Simulation summary

Task: estimate the DFT-PBEsol result for AgPt2Cu (Pmmm).
Answer: bulk modulus 205 GPa